Calculated properties

Q: What does OFR2 give for Ta$_{3}$Se (No. 223)?
A: The mean atomic volume is 17.0 Å3/atom.

Q: What does r²SCAN give for TaCr$_{2}$Mn (No. 216) (biaxially strained by +1.2% in the (111) plane)?
A: The mean atomic volume is 12.9 Å3/atom.